Computed values

Task: estimate the transition-state theory on rev-vdW-DF2//r²SCAN+rVV10 result for the reaction SiH2Cl2(g) → SiH2Cl* + Cl* (dissociative adsorption; SiH2Cl goes to the Ge atom and Cl to the Si atom) at two neighbouring rebonded atoms at a step's foot (bare Si and bare Ge) on otherwise hydrogen-covered silicon (001)-(2×1) surface with SB steps in the rebonded configuration (surface supercell of 4.73 nm²) (remark: r2SCAN+rVV10 missed its lab check on barriers; a barrierless path may exist).
Answer: log10 of the gas-surface reaction rate in s⁻¹ per free site at a reactant gas pressure of 1 Torr and 600 °C 4.1, log10 of the gas-surface reaction rate in s⁻¹ per free site at a reactant gas pressure of 1 Torr and 800 °C 3.7, log10 of the gas-surface reaction rate in s⁻¹ per free site at a reactant gas pressure of 1 Torr and 1000 °C 3.4, log10 k (s⁻¹) for barrier crossing from the adsorbed state, 400 °C 11.1, log10 k (s⁻¹) for barrier crossing from the adsorbed state, 600 °C 11.3 and log10 k (s⁻¹) for barrier crossing from the adsorbed state, 800 °C 11.4

Q: What does transition-state theory on RPBE//r²SCAN+rVV10 give for the etch step (*O)SiF3 + Cl2(g) → *OCl + SiClF3(g) (Cl2 breaking the last Si-O back bond; once the site has reacted with 1 HF) on α-quartz SiO2(0001) surface with 9.7 geminal OH groups per nm² (in-plane cell area of 1.44 nm²) (remark: r2SCAN+rVV10 missed its lab check on barriers; a lower path may exist)?
A: The log₁₀[r(1 Torr, 25 °C)/s⁻¹] for reaction from the gas phase (r per free site) is -56.3, the log₁₀[r(1 Torr, 250 °C)/s⁻¹] for reaction from the gas phase (r per free site) is -31.4 and the log₁₀[r(1 Torr, 600 °C)/s⁻¹] for reaction from the gas phase (r per free site) is -18.0.

Q: What does transition-state theory on ωB97M-V//r²SCAN+rVV10 give for the etch step (*Si)SiCl3 + HCl(g) → *SiH + SiCl4(g) (HCl breaking the last Si-Si back bond; once the site has reacted with 2 HCl) on Si(100) 2×1 with both atoms of every dimer bearing one H (cell area 1.18 nm²) (remark: r2SCAN+rVV10 missed its lab check on barriers; a lower path may exist; other bonds change too)?
A: The log10 of the rate of passing over the activation barrier in s⁻¹ per available site, gas reactant at 1 Torr, 25 °C is -36.2, the log10 of the rate of passing over the activation barrier in s⁻¹ per available site, gas reactant at 1 Torr, 250 °C is -19.4, the log10 of the rate of passing over the activation barrier in s⁻¹ per available site, gas reactant at 1 Torr, 600 °C is -10.3, the log10 k (k in s⁻¹) at 25 °C, starting from the adsorbed state is -30.0 and the log10 k (k in s⁻¹) at 250 °C, starting from the adsorbed state is -12.2.

Q: What does transition-state theory on RPBE//r²SCAN+rVV10 give for the reaction AsH3(g) → AsH2* + H* (dissociative adsorption) at the two atoms of one dimer (bare Ge and bare Ge) on clean Ge(001)-2×1, strained by +1.5% in its plane (2.64 nm² cell) (remark: r2SCAN+rVV10 missed its lab check on barriers)?
A: The log10 of the gas-surface reaction rate in s⁻¹ per free site at a reactant gas pressure of 1 Torr and 300 °C is -2.2, the log10 of the gas-surface reaction rate in s⁻¹ per free site at a reactant gas pressure of 1 Torr and 400 °C is -1.5 and the log10 of the gas-surface reaction rate in s⁻¹ per free site at a reactant gas pressure of 1 Torr and 500 °C is -1.0.

Task: estimate the transition-state theory on HSE06-D3(BJ)//r²SCAN+rVV10 with a CCSD(T) cluster correction result for the etch step (*N)2(*NH)GeF + H2O(g) → (*N)2GeF(OH)···*NH2 (H2O adding across the Ge-N back bond (to *NH); Ge in place of the reacting Si atom) on β-Si3N4(0001) with 6.0 NH2 and 6.0 NH per nm² (1.50 nm² cell) (remark: r2SCAN+rVV10 missed its lab check on barriers).
Answer: log₁₀[r(1 Torr, 25 °C)/s⁻¹] for reaction from the gas phase (r per free site) -18.1, log₁₀[r(1 Torr, 250 °C)/s⁻¹] for reaction from the gas phase (r per free site) -9.6, log₁₀[r(1 Torr, 600 °C)/s⁻¹] for reaction from the gas phase (r per free site) -5.0, log₁₀ of the surface reaction rate constant k (s⁻¹) from the adsorbed state at 25 °C -14.8, log₁₀ of the surface reaction rate constant k (s⁻¹) from the adsorbed state at 250 °C -3.7 and log₁₀ of the surface reaction rate constant k (s⁻¹) from the adsorbed state at 600 °C 2.1

Q: What does transition-state theory on rev-vdW-DF2//r²SCAN+rVV10 give for the reaction SiH2(g) + CH3* → CH2(SiH3)* (insertion in a surface bond) at a surface Si atom on otherwise H-covered 4H-SiC(0001) (a neighbouring Si bears H, 0.98 nm² cell) (remark: not checked against measurements; a structure isn't fully relaxed)?
A: The log10 of the gas-surface reaction rate in s⁻¹ per free site at a reactant gas pressure of 1 Torr and 1100 °C is 0.9, the log10 of the gas-surface reaction rate in s⁻¹ per free site at a reactant gas pressure of 1 Torr and 1350 °C is 1.2 and the log10 of the gas-surface reaction rate in s⁻¹ per free site at a reactant gas pressure of 1 Torr and 1600 °C is 1.5.

Task: estimate the transition-state theory on HSE06-D3(BJ)//r²SCAN+rVV10 result for the reaction AsH3(g) → AsH2* + H* (dissociative adsorption; AsH2 goes to the Si atom and H to the Sn atom) at the two atoms of one dimer (bare Si and bare Sn) on bare Si(001)-2×1 surface (surface supercell of 2.36 nm²) (remark: r2SCAN+rVV10 missed its lab check on barriers; a lower path may exist).
Answer: log10 of the gas-surface reaction rate in s⁻¹ per free site at a reactant gas pressure of 1 Torr and 400 °C 3.8, log10 of the gas-surface reaction rate in s⁻¹ per free site at a reactant gas pressure of 1 Torr and 600 °C 3.5, log10 of the gas-surface reaction rate in s⁻¹ per free site at a reactant gas pressure of 1 Torr and 800 °C 3.3, log10 of the gas-surface reaction rate in s⁻¹ per free site at a reactant gas pressure of 1 Torr and 1000 °C 3.2, log10 k (s⁻¹) for barrier crossing from the adsorbed state, 400 °C 5.1 and log10 k (s⁻¹) for barrier crossing from the adsorbed state, 600 °C 6.9

Task: estimate the transition-state theory on rev-vdW-DF2//r²SCAN+rVV10 result for the etch step *AlF3 + HCl(g) → *AlF3-Cl + H (on 1 O) (HCl splitting its H-Cl bond) on fluorinated α-Al2O3(0001), with 15.3 bridging F per nm² (1.37 nm² cell) (remark: not checked against measurements; a lower path may exist; a surface atom is also pulled from its site).
Answer: log10 of the rate of passing over the activation barrier in s⁻¹ per available site, gas reactant at 1 Torr, 25 °C -70.8, log10 of the rate of passing over the activation barrier in s⁻¹ per available site, gas reactant at 1 Torr, 250 °C -39.2, log10 of the rate of passing over the activation barrier in s⁻¹ per available site, gas reactant at 1 Torr, 600 °C -22.3 and log10 k (k in s⁻¹) at 25 °C, starting from the adsorbed state -63.9

Task: estimate the transition-state theory on RPBE//r²SCAN+rVV10 result for the reaction O-ZnEt* + O3 → O-Zn(CH2CH2-OOOH)* (oxidant's insertion; following O-H* + ZnEt2 → O-ZnEt* + C2H6; the grafted Zn is bonded to one O and one OH of the surface) on OH-covered wurtzite ZnO(0001) with 5.6 bridging OH groups per nm² (surface supercell of 1.08 nm²) (remark: not checked against measurements; a higher saddle may lie on the way; a spin crossing wasn't calculated; one determinant describes ozone poorly; the polar slab has an unscreened field).
Answer: log10 of the gas-surface reaction rate in s⁻¹ per free site at a reactant gas pressure of 1 Torr and 300 °C 2.4 and log10 of the gas-surface reaction rate in s⁻¹ per free site at a reactant gas pressure of 1 Torr and 400 °C 2.4